We ran optB86b-vdW on cubic palladium monoselenide (Fm-3m) (remark: doubtful: it includes the strain energy of another functional's geometry) and found that its relative energy vs. the P42/m polymorph is 78.14 meV/atom.

We ran DFT (LDA) on cubic palladium monosulfide (Fm-3m) (remark: doubtful: it includes the strain energy of another functional's geometry) and found that its relative energy vs. the P42/m polymorph is 180.6 meV/atom.

When cubic PtSe (Fm-3m) is calculated with PET-MAD-S 1.6 (machine-learned potential), the relative energy vs. the P42/m polymorph is 295.5 meV/atom.